Simulation summary

[HSE06] Al on Si's site with added H near the interface of nitrided SiO2 on the polar faces of 4H-SiC, 0.5 Å into the 4H-SiC from interface 1 (4H-SiC Si face (0001), SiO2 nitrided) (remark: one site in one model; its depth differs with its charge; not checked against measurements): binding energy (positive if bound) relative to interstitial H 4.9 Å into the 4H-SiC (Fermi level at the VBM of 4H-SiC) = 2.80 eV, binding energy (positive if bound) relative to interstitial H 4.9 Å into the 4H-SiC (Fermi level at mid-gap of 4H-SiC) = 3.01 eV